Calculated properties

Hf₄SiP (101) in P4/mcc (slab thickness = 10.1 Å) was studied in rev-vdW-DF2, where its electron work function equals 3.68 eV.
Within vdW-DF2, a (100)-oriented slab of MnCo₄Ni₄ (thickness t ≈ 11 Å (ordered-cell indices), Fe substitution at the outermost Ni sites) is found to have an electron work function of 4.54 eV.
La₅As₄Bi (112̄0) in R3̄m (slab thickness = 6.5 Å) was studied in r2SCAN meta-GGA, where its electron work function equals 3.39 eV.
Within r2SCAN meta-GGA, the (11-20) surface of Ba2Au2SnAs in P-6m2 (9.2 Å film) is found to have an electron work function of 3.37 eV.
Within r2SCAN meta-GGA, ordered SrMg₀.₅Zn₀.₅ (110) in Fm3̄m (slab thickness = 8.4 Å) is found to have an electron work function of 2.89 eV.
A (110)-oriented slab of Sr₃Pd₂Ge₄ (thickness t ≈ 8 Å (ordered-cell indices), Cu substitution at the outermost Pd sites) was studied in r2SCAN meta-GGA, where its electron work function equals 3.34 eV.
Within r2SCAN meta-GGA, LaAu₄AgGa₂ (112̄0) in R3̄m (slab thickness = 11.1 Å) is found to have an electron work function of 4.04 eV.
Pt₄Ni₄Ga (110) in I4/mmm (slab thickness = 11.1 Å) was studied in r2SCAN meta-GGA (remark: doubtful), where its electron work function equals 5.23 eV.
AgInTiS₃ (010) in Cmcm (slab thickness = 22.7 Å) was studied in DFT-LDA, where its electron work function equals 4.66 eV.
The (100) surface of Sc2SnO2 in I4/mmm (5.3 Å film) was studied in SG4, where its electron work function equals 3.49 eV.
Within DFT-LDA, RhCu₂In (100) in I4̄m2 (slab thickness = 7.8 Å) is found to have an electron work function of 4.52 eV.
TiMo₂Ga₂ (100) in P4/mbm (slab thickness = 16.7 Å) was studied in r2SCAN+SOC, where its electron work function equals 4.29 eV.
Within r2SCAN meta-GGA, TaWAu (100) in P4/nmm (slab thickness = 4.9 Å) is found to have an electron work function of 4.08 eV.
Within HSE06 hybrid DFT, Ba₂IrO₄ (100) in I4/mmm (slab thickness = 6.0 Å) is found to have an electron work function of 3.51 eV.
Within r2SCAN meta-GGA, CuGeNO (110) in Pmc2₁ (slab thickness = 8.4 Å) is found to have an electron work function of 5.46 eV.
Ag₅F₃Br₂ (100) in C2/m (slab thickness = 20.6 Å) was studied in GGA-PBEsol, where its electron work function equals 5.54 eV.